| crystal | space group | functional | result |
|---|---|---|---|
| TmCuW2O8 | P2/c | r²SCAN | average Tm vibrational frequency ω_av 124 cm⁻¹; average Cu vibrational frequency ω_av 114 cm⁻¹; average W vibrational frequency ω_av 194 cm⁻¹; average O vibrational frequency ω_av 463 cm⁻¹ |
| Ga2GeNiO6 | C2/c, #15 | r2SCAN+U | average Ni vibrational frequency ω_av 239 cm⁻¹; average Ga vibrational frequency ω_av 254 cm⁻¹; average Ge vibrational frequency ω_av 278 cm⁻¹; average O vibrational frequency ω_av 499 cm⁻¹ |
| sodium triniobate | Pmmn, #59 | r²SCAN | average Na vibrational frequency ω_av 151 cm⁻¹; average Nb vibrational frequency ω_av 262 cm⁻¹; average O vibrational frequency ω_av 433 cm⁻¹ |
| GeOSr3 | Pnma, #62 | r2SCAN+rVV10 | average Sr vibrational frequency ω_av 116 cm⁻¹; average Ge vibrational frequency ω_av 112 cm⁻¹; average O vibrational frequency ω_av 306 cm⁻¹ |
| CoO6WZn2 | R3, #146 | r2SCAN+U | average Zn vibrational frequency ω_av 170 cm⁻¹; average Co vibrational frequency ω_av 202 cm⁻¹; average W vibrational frequency ω_av 184 cm⁻¹; average O vibrational frequency ω_av 445 cm⁻¹ |
| strontium hydride iodide | P4/nmm, #129 | r2SCAN+rVV10 | average Sr vibrational frequency ω_av 111 cm⁻¹; average H vibrational frequency ω_av 839 cm⁻¹; average I vibrational frequency ω_av 74 cm⁻¹ |
| As2Cs2Ga2O | C2/m, #12 | r2SCAN+rVV10 | average Cs vibrational frequency ω_av 67 cm⁻¹; average Ga vibrational frequency ω_av 182 cm⁻¹; average As vibrational frequency ω_av 156 cm⁻¹; average O vibrational frequency ω_av 321 cm⁻¹ |
| CoIn3 | P4_2/mnm, #136 | r²SCAN | average Co vibrational frequency ω_av 187 cm⁻¹; average In vibrational frequency ω_av 107 cm⁻¹ |
| Ga4O7Sr | C2/c, #15 | r²SCAN | average Sr vibrational frequency ω_av 135 cm⁻¹; average Ga vibrational frequency ω_av 253 cm⁻¹; average O vibrational frequency ω_av 461 cm⁻¹ |
| PSbSr2Zn | Cmc2_1, #36 | r2SCAN+rVV10 | average Sr vibrational frequency ω_av 107 cm⁻¹; average Zn vibrational frequency ω_av 141 cm⁻¹; average Sb vibrational frequency ω_av 107 cm⁻¹; average P vibrational frequency ω_av 226 cm⁻¹ |
| Sr3Al3TaSi2O14 | P321 | r²SCAN | average Sr vibrational frequency ω_av 135 cm⁻¹; average Al vibrational frequency ω_av 465 cm⁻¹; average Ta vibrational frequency ω_av 177 cm⁻¹; average Si vibrational frequency ω_av 594 cm⁻¹; average O vibrational frequency ω_av 484 cm⁻¹ |
| Bi2CaO6 | P4_2/mnm, #136 | r²SCAN | average Ca vibrational frequency ω_av 246 cm⁻¹; average Bi vibrational frequency ω_av 148 cm⁻¹; average O vibrational frequency ω_av 386 cm⁻¹ |
| B2O4Yb | Pbcn, #60 | r²SCAN | average phonon frequency 562 cm⁻¹; first-moment Debye temperature 1078 K; widest phononic band gap 92 cm⁻¹; vibrational energy at 0 K 104.5 meV/atom; specific heat c_v at 298 K 0.411 J/g·K |
| O8SnSrV2 | C2/c, #15 | r²SCAN | average Sr vibrational frequency ω_av 115 cm⁻¹; average Sn vibrational frequency ω_av 203 cm⁻¹; average V vibrational frequency ω_av 424 cm⁻¹; average O vibrational frequency ω_av 441 cm⁻¹ |
| Cu2HgSiSe2S2 | C2 | r²SCAN | average Cu vibrational frequency ω_av 112 cm⁻¹; average Hg vibrational frequency ω_av 58 cm⁻¹; average Si vibrational frequency ω_av 359 cm⁻¹; average Se vibrational frequency ω_av 159 cm⁻¹; average S vibrational frequency ω_av 269 cm⁻¹ |
| Ba2LuInSe5 | Cmc21 | r2SCAN+rVV10 | average Ba vibrational frequency ω_av 87 cm⁻¹; average Lu vibrational frequency ω_av 96 cm⁻¹; average In vibrational frequency ω_av 124 cm⁻¹; average Se vibrational frequency ω_av 132 cm⁻¹ |
| Ca3Hf2N6Zr | C2/m, #12 | r²SCAN | average Ca vibrational frequency ω_av 250 cm⁻¹; average Hf vibrational frequency ω_av 143 cm⁻¹; average Zr vibrational frequency ω_av 205 cm⁻¹; average N vibrational frequency ω_av 461 cm⁻¹ |
| C15 CaNi2 | Fd-3m, #227 | r²SCAN | average Ca vibrational frequency ω_av 191 cm⁻¹; average Ni vibrational frequency ω_av 161 cm⁻¹ |
| half-Heusler CoHfSb | - | r²SCAN | average Hf vibrational frequency ω_av 133 cm⁻¹; average Co vibrational frequency ω_av 225 cm⁻¹; average Sb vibrational frequency ω_av 163 cm⁻¹ |
| IrO12Sr4Ti3 | P4/m, #83 | r²SCAN | average Sr vibrational frequency ω_av 126 cm⁻¹; average Ti vibrational frequency ω_av 302 cm⁻¹; average Ir vibrational frequency ω_av 202 cm⁻¹; average O vibrational frequency ω_av 403 cm⁻¹ |
| Ca7Ir2NiO12 | R32, #155 | r2SCAN+U | average Ca vibrational frequency ω_av 211 cm⁻¹; average Ni vibrational frequency ω_av 157 cm⁻¹; average Ir vibrational frequency ω_av 196 cm⁻¹; average O vibrational frequency ω_av 383 cm⁻¹ |
| RbPbPS4 | P212121 | r2SCAN+rVV10 | average Rb vibrational frequency ω_av 65 cm⁻¹; average Pb vibrational frequency ω_av 57 cm⁻¹; average P vibrational frequency ω_av 404 cm⁻¹; average S vibrational frequency ω_av 225 cm⁻¹ |
| EuKNaNbO5 | P4/nmm, #129 | r²SCAN | average K vibrational frequency ω_av 107 cm⁻¹; average Na vibrational frequency ω_av 240 cm⁻¹; average Eu vibrational frequency ω_av 131 cm⁻¹; average Nb vibrational frequency ω_av 273 cm⁻¹; average O vibrational frequency ω_av 403 cm⁻¹ |
| palladium dioxide | R-3m, #166 | r2SCAN+rVV10 | average Pd vibrational frequency ω_av 267 cm⁻¹; average O vibrational frequency ω_av 502 cm⁻¹ |
| gadolinium aluminum garnet (Gd3Al5O12) | - | r²SCAN | average Gd vibrational frequency ω_av 145 cm⁻¹; average Al vibrational frequency ω_av 447 cm⁻¹; average O vibrational frequency ω_av 478 cm⁻¹ |
| ScGa3N4 | Cm | r²SCAN | average Sc vibrational frequency ω_av 311 cm⁻¹; average Ga vibrational frequency ω_av 228 cm⁻¹; average N vibrational frequency ω_av 558 cm⁻¹ |
| C2CoLa | Cc, #9 | r²SCAN | average La vibrational frequency ω_av 125 cm⁻¹; average Co vibrational frequency ω_av 217 cm⁻¹; average C vibrational frequency ω_av 601 cm⁻¹ |
| NiS14Si2Y6 | P3, #143 | r²SCAN | average Y vibrational frequency ω_av 137 cm⁻¹; average Ni vibrational frequency ω_av 144 cm⁻¹; average Si vibrational frequency ω_av 400 cm⁻¹; average S vibrational frequency ω_av 249 cm⁻¹ |
| CaNb2O4 | Pbcm, #57 | r²SCAN | average Ca vibrational frequency ω_av 228 cm⁻¹; average Nb vibrational frequency ω_av 288 cm⁻¹; average O vibrational frequency ω_av 467 cm⁻¹ |
| chromium niobate | C2/m, #12 | r2SCAN+U | average Cr vibrational frequency ω_av 323 cm⁻¹; average Nb vibrational frequency ω_av 270 cm⁻¹; average O vibrational frequency ω_av 461 cm⁻¹ |
| CeLi8O6 | R-3, #148 | r²SCAN | average Li vibrational frequency ω_av 422 cm⁻¹; average Ce vibrational frequency ω_av 168 cm⁻¹; average O vibrational frequency ω_av 361 cm⁻¹ |
| In2Sb4SnZn | I-42m, #121 | r2SCAN+rVV10 | average Zn vibrational frequency ω_av 137 cm⁻¹; average In vibrational frequency ω_av 116 cm⁻¹; average Sn vibrational frequency ω_av 124 cm⁻¹; average Sb vibrational frequency ω_av 122 cm⁻¹ |